Computed values

the gas-phase reaction SiH2Cl2 → SiCl2 + H2 was studied in PBE0-D3(BJ), where its reaction enthalpy at 298 K equals 154.7 kJ/mol and its reaction entropy at 298 K and 1 bar equals 125 J/(mol K).
Within HSE06 (partly with r²SCAN force constants) + T-matrix and Boltzmann transport, B on As's site in zinc-blende AlAs [F-43m] (charge -2, no free-carrier scattering, 1e20 defects/cm³) (remark: the same calculation in r2SCAN missed its lab check on dopants that give free carriers) is found to have a mean phonon-defect scattering rate from the mass change alone (0.5 THz) of 0.011 ns⁻¹, a mean phonon-defect scattering rate from the mass change alone (1 THz) of 0.18 ns⁻¹, a mean phonon-defect scattering rate from the mass change alone (1.5 THz) of 0.93 ns⁻¹, a mean phonon-defect scattering rate from the mass change alone (2 THz) of 3.1 ns⁻¹, a mean phonon-defect scattering rate from the mass change alone (3 THz) of 21 ns⁻¹ and a mean phonon-defect scattering rate from the mass change alone (4 THz) of 64 ns⁻¹.
The reaction O-H* + HfI4 → O-HfI3* + HI at a full inhibitor layer of trimethoxy(propyl)silane (bound by Si(nPr)(OMe)3 + H* → SiC5H13O2* + CH4O; 2.8 per nm²), less one molecule per cell, on a-SiO2 slab with 4.1 surface OH per nm² (lateral cell area: 1.45 nm²) was studied in HSE06-D3(BJ)//r²SCAN+rVV10 (remark: not checked against measurements; one patch of a glass that a learned potential made; the slab has a lower form), where its transition-state energy (relative to the separated reactants) equals -1.08 eV, its activation barrier (from the adsorbed state) equals 0.47 eV, its shift of the transition-state energy by the inhibitor (inhibited less uninhibited surface, each at its best site) equals -0.14 eV, its reaction energy (from the separated reactants to the adsorbed products) equals -1.46 eV and its reaction energy (from the separated reactants to the separated products) equals -1.03 eV.
a substrate-free HfO2 film 8 cation layers thick, cut parallel to the (-101) plane of the monoclinic P21/c crystal (peroxo groups on both surfaces from 3 additional O per 35 Å² on each) was studied in one-shot HSE06 on r²SCAN+rVV10 orbitals and geometries (remark: this method missed its lab check; the k-mesh can miss a band edge), where its ionisation energy (from the bulk band edge, mean of both faces) equals 9.19 eV.
Within scalar-relativistic r²SCAN, a two-atom system of uncharged Sb and W in free space (lowest state identified, spin-unrestricted SCF) is found to have an expectation value of S² (0.4 Å apart) of 1.76, an expectation value of S² (0.45 Å apart) of 1.75, an expectation value of S² (0.5 Å apart) of 3.76, an expectation value of S² (0.6 Å apart) of 0.75, an expectation value of S² (0.7 Å apart) of 0.75 and an expectation value of S² (0.8 Å apart) of 0.75.
Within binary-encounter-Bethe (BEB) theory on Hartree-Fock orbitals with an ωB97M-V threshold, gaseous BiPh3 (name: triphenylbismuth) (remark: not checked against measurements) is found to have a total electron-impact ionization cross section at 70 eV of 42.4 Å², a total electron-impact ionization cross section at 100 eV of 40.9 Å², a total electron-impact ionization cross section at 200 eV of 31.9 Å², a total electron-impact ionization cross section at 500 eV of 18.5 Å² and a total electron-impact ionization cross section at 1000 eV of 11.2 Å².
gaseous Rh(MeCp)(cod) (name: (1,5-cyclooctadiene)(methylcyclopentadienyl)rhodium) was studied in binary-encounter-Bethe (BEB) theory on Hartree-Fock orbitals with an ωB97M-V threshold (remark: not checked against measurements; Hartree-Fock's electronic state may differ from DFT's), where its total electron-impact ionization cross section at 8 eV equals 0.292 Å², its total electron-impact ionization cross section at 10 eV equals 1.12 Å², its total electron-impact ionization cross section at 12 eV equals 2.76 Å², its total electron-impact ionization cross section at 15 eV equals 6.34 Å², its total electron-impact ionization cross section at 20 eV equals 14.1 Å² and its total electron-impact ionization cross section at 30 eV equals 25.9 Å².
A vacancy of B in BN [F-43m] (charge 0, spin 3/2, about Td symmetry, nucleus: B with 4 N at 1.56 Å, 3.85 Å from the atom with the most spin, mean of 12 alike) was studied in hybrid DFT (HSE06) (remark: in a test radical the isotropic part was over 25% off the all-electron value), where its isotropic ¹¹B hyperfine coupling a equals 0.42 MHz and its axial ¹¹B hyperfine coupling b (A∥ = a + 2b) equals 0.29 MHz.